Computed values

HfTaCN (P1) | r2SCAN+SOC | DOS near E_F (about ±0.4 eV) 0.236 states/eV per atom
pyrite-type NiS2(001), 11.0 Å film | PBEsol | vacuum work function 4.95 eV